Task: estimate the PBE+D3(BJ) result for a 2D sheet of GeSSe in P2_1/m (3-layer slab).
Answer: DOS near EF (about ±0.2 eV) 0.123 states/eV per atom

Q: What does PW91 give for the (001) surface of Co in Fm-3m (20.8 Å film)?
A: The DOS near EF (about ±0.2 eV) is 1.115 states/eV per atom, the spin polarization near the Fermi level is -74.28 % and the maximum site-projected spin moment is 1.843 μB.

Q: What does r2SCAN+D3(BJ) give for a B1 germanium carbide(001) slab (15.2 Å thick layer)?
A: The DOS near EF (about ±0.2 eV) is 0.377 states/eV per atom.

Task: estimate the r²SCAN result for a (100) thin film of BiSn (roughly 9 angstroms thick) (remark: doubtful).
Answer: DOS near EF (about ±0.2 eV) 0.457 states/eV per atom

Task: estimate the r²SCAN result for a FeMnNi(11-20) slab in P3m1 (3.6 Å thick layer).
Answer: DOS near EF (about ±0.2 eV) 0.613 states/eV per atom, spin polarization near the Fermi level -45.14 % and maximum site-projected spin moment 3.795 μB

Task: estimate the GGA-PBE result for NbMo in Cmmm.
Answer: DOS near EF (about ±0.2 eV) 0.647 states/eV per atom and average electron speed at the Fermi level 7.411 10⁵ m/s

Q: What does GGA-PBE give for a CaGe2Pd2(100) slab in I4/mmm (6.5 Å thick layer)?
A: The DOS near EF (about ±0.2 eV) is 0.593 states/eV per atom.

Q: What does GGA-PBEsol give for a PtSi2Zr(100) slab in Pmn2_1 (8.1 Å thick layer)?
A: The DOS near EF (about ±0.2 eV) is 0.381 states/eV per atom.

Task: estimate the GGA-PBEsol result for an α-dicobalt silicide(100) slab (4.8 Å thick layer).
Answer: DOS near EF (about ±0.2 eV) 1.144 states/eV per atom, spin polarization near the Fermi level -58.35 % and maximum site-projected spin moment 1.411 μB

Task: estimate the r2SCAN+rVV10 result for a 2D sheet of CO2V2 in I-4m2 (3-layer slab).
Answer: DOS near EF (about ±0.2 eV) 0.505 states/eV per atom, spin polarization near the Fermi level 73.08 % and maximum site-projected spin moment 0.986 μB

Task: estimate the WC result for a BiLi(110) slab in P4/mmm (4.7 Å thick layer) (remark: doubtful).
Answer: DOS near EF (about ±0.2 eV) 0.427 states/eV per atom

Q: What does revPBE give for a (001) film of CdO (about 12 Å thick, with Cu for the outermost Cd)?
A: The DOS near EF (about ±0.2 eV) is 0.702 states/eV per atom.

Task: estimate the r²SCAN result for the (110) surface of MgTaN2 in P4/mmm (4.4 Å film).
Answer: DOS near EF (about ±0.2 eV) 0.262 states/eV per atom

Q: What does LDA give for a γ-molybdenum monocarbide(11-20) slab in P-6m2 (4.4 Å thick layer)?
A: The DOS near EF (about ±0.2 eV) is 0.694 states/eV per atom.

Q: What does WC give for a HfSiTa(110) slab in Fmmm (6.7 Å thick layer)?
A: The DOS near EF (about ±0.2 eV) is 0.961 states/eV per atom.

Task: estimate the LDA result for N5NbTi4 in Immm.
Answer: DOS near EF (about ±0.2 eV) 0.423 states/eV per atom

Q: What does GGA-PBEsol give for a rutile iridium oxide(100) slab (6.7 Å thick layer)?
A: The DOS near EF (about ±0.2 eV) is 0.788 states/eV per atom.

Task: estimate the LDA result for Al2Ni in P-3m1.
Answer: DOS near EF (about ±0.2 eV) 0.370 states/eV per atom and average electron speed at the Fermi level 6.449 10⁵ m/s

Q: What does GGA-PBEsol give for a Ge2HfTi(010) slab in Amm2 (3.8 Å thick layer)?
A: The DOS near EF (about ±0.2 eV) is 1.246 states/eV per atom.

Task: estimate the WC result for a (100) thin film of InBi (indium bismuthide) (roughly 12 angstroms thick) (remark: doubtful).
Answer: DOS near EF (about ±0.2 eV) 0.516 states/eV per atom

Task: estimate the rev-vdW-DF2 result for HfN2Ti in P4/nmm.
Answer: DOS near EF (about ±0.2 eV) 0.397 states/eV per atom

Q: What does LDA give for the (110) face of Cu (copper) in Fm-3m (6.3 Å thick layer) (remark: doubtful)?
A: The DOS near EF (about ±0.2 eV) is 0.282 states/eV per atom.

Task: estimate the GGA-PBEsol result for Pb2CGe in R3m.
Answer: DOS near EF (about ±0.2 eV) 0.271 states/eV per atom and average electron speed at the Fermi level 5.528 10⁵ m/s

Task: estimate the GGA-PBEsol result for a Ni3Pd(110) slab in Pmmm (6.2 Å thick layer).
Answer: DOS near EF (about ±0.2 eV) 1.817 states/eV per atom, spin polarization near the Fermi level -82.88 % and maximum site-projected spin moment 0.785 μB

Task: estimate the GGA-PBE result for Al6CuIrMo in I4mm.
Answer: DOS near EF (about ±0.2 eV) 0.404 states/eV per atom

Q: What does r²SCAN give for B2FeNi in Pmn2_1 (remark: doubtful)?
A: The DOS near EF (about ±0.2 eV) is 0.261 states/eV per atom.

Q: What does WC give for the (111) surface of Rb2OsBr6 in Fm-3m (17.9 Å film)?
A: The DOS near EF (about ±0.2 eV) is 0.574 states/eV per atom, the spin polarization near the Fermi level is -98.33 % and the maximum site-projected spin moment is 1.303 μB.

Q: What does optB86b-vdW give for a Fe3Ni(010) slab in Cmmm (5.8 Å thick layer)?
A: The DOS near EF (about ±0.2 eV) is 0.933 states/eV per atom, the spin polarization near the Fermi level is -55.61 % and the maximum site-projected spin moment is 2.752 μB.

Task: estimate the PBE+D3(BJ) result for a 2D sheet of PtSeTe in P3m1 (5-layer slab).
Answer: DOS near EF (about ±0.2 eV) 0.313 states/eV per atom

Q: What does LDA give for the (110) face of NbC (niobium carbide) in F-43m (8.5 Å thick layer)?
A: The DOS near EF (about ±0.2 eV) is 0.436 states/eV per atom.

Q: What does GGA-PBE give for an IPdPtSb(11-20) slab in P3m1 (4.2 Å thick layer)?
A: The DOS near EF (about ±0.2 eV) is 0.644 states/eV per atom.

Q: What does rSCAN give for a CeIr2P2(100) slab in P4/nmm (8.2 Å thick layer)?
A: The DOS near EF (about ±0.2 eV) is 0.862 states/eV per atom.